Within rev-vdW-DF2, AlI3 adsorbed on the Al/Sc-terminated (111) surface of Al3Sc at an acetylacetonate precoverage of 2.5 nm⁻² (2.03 nm² cell, acac: acetylacetonate) (remark: the layer rearranges into a higher form than its reference, and a lower one may exist; an adsorbed state may be short-lived) is found to have a shortest adsorbate-surface Al-Al bond length of 2.62 Å, a shortest I-Sc distance (adsorbate I, surface Sc) of 3.07 Å and a longest intra-adsorbate Al-I bond length of 2.84 Å.

Within r2SCAN molecular dynamics, one impact of a neutral 25 eV Kr atom on bare Mo(110) surface (launched straight down at a 0 K slab, toward a spot 0.1 Å from the highest Mo atom, on a line 0.10 Å from a top Mo and 1.47 Å from another Mo 2.1 Å below the top, depths counted down from the highest host atom, negative values lying above it) (remark: one trajectory, not a mean) is found to have a kinetic energy (KE) of the bombarding particle after 79.9 fs of 1.12 eV, a kinetic energy (KE) of the bombarding particle after 119.8 fs of 1.39 eV, a kinetic energy (KE) of the bombarding particle after 155 fs of 1.43 eV and a kinetic energy (KE) of the bombarding particle after 191 fs of 1.42 eV.

Within HSE06 on r2SCAN+rVV10 geometries, MgBr2 on ZrSe2 (antiparallel heterobilayer, AbC BaC stacking) (sites labeled bottom to top, uppercase for anions and lowercase for cations, strained to the same lattice parameter) (remark: not checked against measurements) is found to have a VB edge position at Γ relative to E_vac on the upper side of -6.156 eV, a fraction of the VBM probability density in layer 1 from the bottom of 100 %, a fraction of the VBM probability density in layer 2 from the bottom of 0.00 %, a conduction band edge at M with respect to the vacuum level above the slab of -4.927 eV, a projected weight of the lowest-energy conduction band state on layer 1 from the bottom of 100 % and a projected weight of the lowest-energy conduction band state on layer 2 from the bottom of 0.00 %.

Within rev-vdW-DF2//r2SCAN+rVV10, the removal of one surface atom as H2O(g) on rearranged OH-terminated amorphous Ta2O5 after adsorption of 0.8 HCl/nm² (A = 1.27 nm² per surface cell) (remark: not checked against measurements; an upper bound; one patch of a glass that a learned potential made; the starting surface has a lower form) is found to have a ΔE_removal at the most favorable site found, with any ligands drawn from the surface of 1.24 eV.

Within rev-vdW-DF2, CH3C(CH)NH2 on the (111) surface of platinum (remark: this method missed its lab check) is found to have a ΔE_form with CH4, NH3 and H2 gases as the energy reference of 1.80 eV.

Mo(CO)6 on the fully Si–Cl terminated Si(111) surface (coverage 0.87 × 10¹⁴ cm⁻², molecular state) was studied in RPBE-D3//r2SCAN+rVV10 (remark: not checked against measurements), where its adsorption energy, negative when adsorption is favourable equals -0.31 eV.

Within r2SCAN+rVV10 on rescaled rev-vdW-DF2 geometries, penetration of atomic fluorine into the silicon-terminated (011) surface of IrSi (axes b < a < c, 1.3 F atoms/nm², from its most stable site on the surface to that up to 2.15 Å deep) (remark: not checked against measurements; the saddle leads to a state with a displaced host atom) is found to have an overall ΔE‡ (no ZPE correction) of 5.96 eV.

diffusion of the interstitial O along the coincidence interface of Si-terminated CoSi2(111) with two sheets of graphene (matched at 3:7 surface cells, rotated by 10.9°, graphene strained by 0.1% and 0.1%) was studied in rev-vdW-DF2 (remark: the same calculation in r2SCAN missed its lab check; an idealized interface), where its energy change on moving the defect from bulk CoSi2 to the boundary (negative if energetically favourable) equals -1.39 eV.

the reaction Ti(N(CH3)2)2Cl2* → Ti(CH3NCH2)(N(CH3)2)Cl2* + H* on Al-terminated γ-TiAl(110) precovered with 3.7 CH3CH(CH2)CH3 per nm² (1.37 nm² cell) was studied in r2SCAN+rVV10//rev-vdW-DF2 (remark: the same calculation in rev-vdW-DF2 missed its lab check on clean surfaces' barriers; the barrier may be too high, as the path starts above the reactants' lowest state; the surface itself rearranges; the energy of spin polarization is rev-vdW-DF2's; the layer rearranges into a higher form than its reference, and a lower one may exist; may include a further rebuilding of the surface; the slab's lower magnetic state isn't used), where its apparent activation energy relative to the gas-phase reactant equals 1.57 eV.

Within LAK on r2SCAN geometries, a Zn atom (bonded to 5 O; 3.19 Å from the defect) at an O vacancy with one H 2.9 Å away (charge -1; as H on metal; the missing O was bonded to 3 Ga; the metals nearest to the vacant site are Ga at 1.6 Å, Ga at 1.6 Å, Ga at 2.1 Å, Ga at 3.4 Å and Ga at 3.4 Å) in non-crystalline Ga-Zn oxide of metal composition Ga:Zn = 5:1 (remark: such values missed their lab check; a learned potential made the glass; metals trap two of the electrons) is found to have a C_Q(⁶⁷Zn) of 17.7 MHz.

Within DD-r2SCAN, a complex of O in an interstitial position and H in an interstitial position in 4H-silicon carbide (total magnetization (μB): 1 for q = 0, 0 for q = -1, metastable minimum for q = 0) (remark: one charge is never the lowest (negative U)) is found to have a configuration coordinate displacement ΔQ for the 0/-1 transition of 0.80 amu^½ Å and a maximum displacement of any atom between the q = 0 and q = -1 geometries of 0.25 Å.

Si2H6* → SiH3SiH2* + H* on Si-terminated C54-TiSi2(111) with preadsorbed CH3 at 10.3 nm⁻² (lateral cell area: 1.36 nm²) was studied in harmonic transition-state theory on RPBE//rev-vdW-DF2 (remark: the layer has a lower arrangement that the search missed; the surface itself rearranges; counts from the reactant's rearranged layer; may include a further rebuilding of the surface; the barrier may be too low, as DFT didn't follow the whole path), where its log10 of the reactive sticking coefficient at 300 °C, neglecting site blocking by the layer equals -26.7.

An O atom (bonded to 3 Ga; 2.73 Å from the defect) at an O vacancy (charge 0; the missing O was bonded to 2 Ga and 1 Zn; nearest metals Ga at 1.6 Å, Ga at 1.7 Å, Zn at 2.7 Å, Ga at 3.4 Å and Zn at 3.5 Å) in amorphous oxide with a metal composition of In:Ga:Zn = 2:3:1 was studied in LAK on r2SCAN geometries (remark: such values missed their lab check; a learned potential made the glass), where its C_Q(¹⁷O) equals 5.01 MHz.

SiClF* dissociation to SiCl* + F* on the CoSi2(110) surface exposing both Co and Si was studied in optB88-vdW//rev-vdW-DF2 (remark: the same calculation in rev-vdW-DF2 missed its lab check), where its activation energy from the adsorbed reactant equals 0.70 eV.

Within r2SCAN on HSE06 geometries, a complex of F substituting for N and F substituting for N in gallium nitride (q = +1, S = 1/2, approximately C1 symmetry) (remark: this charge is never the stable one) is found to have an integrated spin density summed over all F sites of 0.03 electrons, an integrated spin density summed over all Ga sites of 0.61 electrons and an integrated spin density summed over all N sites of 0.36 electrons.

a free-standing (0001) film of 7 cation layers cut from wurtzite (P63mc) ZnO (2×2 cell, with 2 × (OH⁻ added on the positive face and H⁺ added on the negative face), doped with 2 N for O and 1 O vacancy per 36 Å² cell, dopants in the outermost cation layer at the polarization's negative face) was studied in PBEsol on r2SCAN+rVV10 geometries (remark: not checked against measurements), where its solution energy with NH3 consumed and H2O released equals 1.514 eV per N.